CH₃N(C)CH₂C adsorbed on the Al/Co-terminated CoAl(110) surface was studied in r2SCAN+rVV10//rev-vdW-DF2 (remark: the same calculation in rev-vdW-DF2 missed its lab check; the energy of spin polarization is rev-vdW-DF2's; the slab's lower magnetic state isn't used), where its formation energy relative to CH₄(g), NH₃(g) and H₂(g) equals 4.23 eV.
Within RPBE on r2SCAN geometries, an excess Mo atom in non-crystalline Ni₅₅W₄₅ (relaxed from the largest voids, mean over sites) (remark: not checked against measurements; a learned potential made the glass) is found to have an insertion energy relative to bulk Mo of 0.68 eV.